We ran DFT (PBEsol) on CaIr2SiGe (space group I4mm) (remark: without LO-TO splitting) and found that its top optical phonon is 414 cm⁻¹.
We ran DFT (PBEsol) on CuAlSTe (space group Cc) and found that its volume is 22.0 Å³ per atom.
We ran rVV10 on Sn2Ge2SSe3 (space group Pm) and found that its energy of formation is -0.40 eV per atom.
We ran MEAM (force field) on MnCo (space group Pm-3m) (remark: without LO-TO splitting) and found that its top optical phonon is 227 cm⁻¹.